HSE run on Sr2GdO4 (010) (No. 55), film 5.0 angstroms in thickness (remark: doubtful) finished: electron affinity = 3.50 eV
r2SCAN+rVV10 run on tavorite LiFeSO4F (P-1), neutral Fe vacancy (site 1 of 2), 32-atom cell, from the pure elements (remark: doubtful: it includes the strain energy of another functional's geometry) finished: formation energy = 1.36 eV
r²SCAN run on Ta13W3 (No. 38), neutral interstitial O atom (O(i)), 32-atom simulation cell finished: largest shift of a host atom = 0.352 Å
BEEF-vdW run on Zn2SnGeAs4 (100) (No. 82), film 8.6 angstroms in thickness finished: electron affinity = 4.86 eV
HSE run on TaRuAu (110) (No. 107), film 11.7 angstroms in thickness (remark: doubtful: it includes the strain energy of another functional's geometry) finished: surface energy = 2.24 J/m²
HSE run on Mo2AlC (No. 160), Mn on the Mo site (Mn(Mo)) (site 2 of 2), 1 out of 14 (remark: doubtful) finished: substitution energy = 0.32 eV
r²SCAN run on MnFe4Co6Ge (No. 44) finished: density of states within about 0.4 eV of the Fermi level = 0.232 states/eV per atom, spin polarisation near the Fermi level = 39.53 %, largest spin moment on one atom = 3.495 μB, energy of mixing from Mn5Co6Ge and Fe5Co6Ge in the Immm structure = -19.47 meV/atom
r²SCAN run on YAgAl (No. 157), Pb on the Ag site (Pb(Ag)) (next to 6 Al and 3 Y), 1 out of 9 finished: density of states within about 0.4 eV of the Fermi level = 0.444 states/eV per atom
GGA-PBEsol run on Y8ZnAl2 (No. 12) finished: elastic Debye temperature = 250.4 K
HSE run on Fr4OCl2 (No. 139) finished: theoretical smallest direct gap = 1.259 eV
HSE run on WAlO4 (No. 12), P on the O site (P(O)) (site 1 of 3), doped with 6.25% phosphorus (remark: doubtful: the run may have ended in a false, metastable or unconverged electronic or spin state) finished: theoretical widest gap near the Fermi level = 0.732 eV, theoretical gap between filled and empty levels = 0.000 eV, net spin moment of the cell = 0.000 μB, largest spin moment on one atom = 0.000 μB
HSE run on CoNi3Cu2Al6 (Amm2), Ga substituting for Al (next to 6 Al, 2 Cu and 6 Ni), 1 in 12 finished: density of states within about 0.4 eV of the Fermi level = 0.253 states/eV per atom
PET-MAD-S 1.6 (machine-learned potential) run on Sc4Cu2ZnAl (No. 166) finished: bulk modulus = 78 GPa
GGA-PBEsol run on Ti3Sn, (110) film, about 10 Å thick, with Si for the outermost Sn finished: density of states within about 0.2 eV of the Fermi level = 1.252 states/eV per atom, spin polarisation near the Fermi level = -2.37 %, largest spin moment on one atom = 0.308 μB
rev-vdW-DF2 run on In2TeS, neutral Te vacancy in a sheet, 36-atom cell (remark: doubtful) finished: ionization energy = 5.83 eV
SCAN run on CaBiSbO6 (No. 149) finished: electron effective mass = 0.43 electron masses
HSE06+D3(BJ) run on ZrPt2S3Se3 (P3m1) finished: theoretical widest gap near the Fermi level = 0.288 eV, theoretical gap between filled and empty levels = 0.288 eV
r²SCAN run on Nb2RuAl3 (No. 194) (remark: doubtful: the average over energy may be far from the value at the Fermi level itself, and can even change the other way) finished: density of states within about 0.4 eV of the Fermi level = 0.625 states/eV per atom
vdW-DF3-opt1 run on AuCoS2 (010) (No. 13), film 16.6 angstroms in thickness finished: work function = 5.31 eV
GGA-PBEsol run on TiTaWRu (No. 99), neutral missing Ti atom (v(Ti)), 32-atom simulation cell finished: density of states within about 0.4 eV of the Fermi level = 0.675 states/eV per atom
GGA-PBEsol run on In2Al4N3P3 (Cm) finished: formation energy = -0.33 eV per atom
DFT-LDA run on Zr2PtSi2 (No. 127) finished: density of states within about 0.2 eV of the Fermi level = 0.489 states/eV per atom
r²SCAN run on HfPt2Cu (100) (No. 139), film 4.0 angstroms in thickness finished: work function = 4.75 eV
HSE run on In3Ga3Se8 (No. 166), neutral missing Ga atom (v(Ga)) (6-fold site), 28-atom simulation cell finished: density of states within about 0.4 eV of the Fermi level = 0.095 states/eV per atom